Calculated properties

Q: What does HSE06 give for Zn on La's site in hexagonal La2O3 (P-3m1) (charge +2, spin 3/2, about C3v symmetry, nucleus: La with 7 O at 2.35 to 2.80 Å, 2.77 Å from the atom with the most spin, mean of 6 alike) (remark: a lower, rearranged state exists; the ground state is unsure; the isotropic part lacks core polarization)?
A: The eigenvalue of the ¹³⁹La hyperfine interaction tensor with the smallest absolute value is -4.02 MHz, the middle eigenvalue of the ¹³⁹La hyperfine interaction tensor (ordered by absolute value) is -4.58 MHz and the eigenvalue of the ¹³⁹La hyperfine interaction tensor with the largest absolute value is -5.64 MHz.

Task: estimate the HSE06 result for La_Hf in tetragonal hafnium(IV) silicate (I4₁/amd) (charge 0, spin 1/2, about C1 symmetry, nucleus: La with 8 O at 2.30 to 2.48 Å, part of the defect, 4.85 Å from the atom with the most spin) (remark: the defect's images may have set the spin's place; the isotropic part lacks core polarization).
Answer: eigenvalue of the ¹³⁹La hyperfine interaction tensor with the smallest absolute value 4.19 MHz, middle eigenvalue of the ¹³⁹La hyperfine interaction tensor (ordered by absolute value) 4.24 MHz and eigenvalue of the ¹³⁹La hyperfine interaction tensor with the largest absolute value 28.2 MHz

Q: What does HSE06 give for the (Cuᵢ–La_Hf) defect complex in monoclinic hafnium(IV) oxide (P2₁/c) (charge +1, spin 1/2, about C1 symmetry, nucleus: La with 7 O at 2.23 to 2.46 Å, part of the defect, 3.07 Å from the atom with the most spin) (remark: hardly checked against measurements for such a metal; the isotropic part lacks core polarization)?
A: The eigenvalue of the ¹³⁹La hyperfine interaction tensor with the smallest absolute value is -3.60 MHz, the middle eigenvalue of the ¹³⁹La hyperfine interaction tensor (ordered by absolute value) is -4.94 MHz and the eigenvalue of the ¹³⁹La hyperfine interaction tensor with the largest absolute value is -5.25 MHz.